First-principles data

| Compound | Space group | Functional | Average DOS within approximately ±0.4 eV of the Fermi level [states/eV per atom] |
|---|---|---|---|
| Sc3PdGa5 | P-62m, hexagonal | optB88-vdW | 0.307 |